Task: estimate the MACE-MPA-0 (machine-learned potential) result for the (110) surface of Ta5Mo3 in P4/mmm (11.4 Å thin film).
Answer: γ_surf 2.6 J/m²

Task: estimate the r²SCAN result for the (010) surface of Ti2TaMo6 in C2/m (19.8 Å film).
Answer: γ_surf 2.9 J/m²

Q: What does r2SCAN+SOC give for the (100) surface of BaMgAg in P4/nmm (9.4 Å thin film)?
A: The γ_surf is 0.5 J/m².

Q: What does GGA-PBEsol give for the (10-10) surface of CaCuBi in P-62m (12.4 Å film)?
A: The γ_surf is 0.7 J/m².